formula  space group  system  functional  remark  result
Ni2AuCu3  P4/mmm  -  optB86b-vdW+SOC  -  density of states within about 0.2 eV of the Fermi level 0.664 states/eV per atom
ZnBe2Se3  Cc  +3.6% biaxial strain in the (001) plane  PBEsol  -  calculated smallest direct gap 2.400 eV
In5NP2As2  R3m  at 4 GPa  r²SCAN+D3(BJ)-ATM  -  volume 23.2 Å³/atom
BiSn2Cd2As3  C2  -  PBEsol  -  energy of formation -0.02 eV/atom
Sn3CuO4  Pmm2  -  r2SCAN  -  density of states within about 0.2 eV of the Fermi level 0.213 states/eV per atom
Mg3CdO4  Pmmm  -  LDA  -  volume 10.1 Å³/atom
CuPt2Si  P4/mmm  -  r2SCAN  -  density of states within about 0.2 eV of the Fermi level 0.319 states/eV per atom; mean Fermi velocity 6.789 10⁵ m/s; Drude plasma energy (mean over directions) 6.250 eV; Drude plasma energy (in the basal plane) 5.902 eV; Drude plasma energy (along c) 6.892 eV; resistivity times mean free path, ρλ (mean over directions) 11.20 10⁻¹⁶ Ω m²
YSeCl  F-43m  -  PBEsol  -  median energy of the optical transitions 5.325 eV; Poisson's ratio (Hill average) 0.371
ordered HgS0.2Se0.2Te0.6  R3m  +2% uniaxial strain along [0001], other dimensions held  PBEsol  -  energy relative to the unstrained cell 2.942 meV/atom; uniaxial stress, positive in tension 1.484 GPa
MoBr6  P-31m  at 4.5 GPa  PET-MAD-S 1.6+D3(BJ) (machine-learned potential)  -  lowest optical phonon at the zone centre (negative if imaginary) 68.18 cm⁻¹
HfSrO3  Cmcm  -  r²SCAN+D3(BJ)-ATM  without LO-TO splitting  top optical phonon 748 cm-1
AlLa2Si2  Immm  on the lattice of Y2AlSi2  HSE06  -  calculated band gap 0.00 eV